DFT results

| compound | case | theory | remark | H binding energy at fixed charge state q = +1 (free-atom reference, positive = bound) [eV] | binding energy (positive if bound) relative to a free H atom (Fermi level at the CBM of orthorhombic Hf0.5Zr0.5O2) [eV] |
|---|---|---|---|---|---|
| V_O–H complex near the o-Hf0.5Zr0.5O2(100)/a-Al2O3 interface | d_int = 0.7 Å (in a-Al2O3, from interface #1) | HISS | one site in one model; not checked against measurements | 3.84 | 2.92 |